DFT results

[HISS] barium monosilicide [Cmcm, orthorhombic]: lowest optical phonon frequency at Γ (imaginary shown as negative) = 81.33 cm^-1
[r²SCAN] Fe2CoSn3 [Cmmm, orthorhombic]: lowest optical phonon frequency at Γ (imaginary shown as negative) = 78.63 cm^-1
[r²SCAN] Al6PAs5 [C222, orthorhombic]: lowest optical phonon frequency at Γ (imaginary shown as negative) = 100.6 cm^-1, mean phonon thermal conductivity κ_ph at a temperature of 300 K = 55.66 W m-1 K-1, mean phonon thermal conductivity κ_ph at 300 K, excluding phonon-isotope scattering = 55.66 W m-1 K-1
[GGA-PBEsol] Co2NiSi3P6 [C2, monoclinic]: lowest optical phonon frequency at Γ (imaginary shown as negative) = 52.48 cm^-1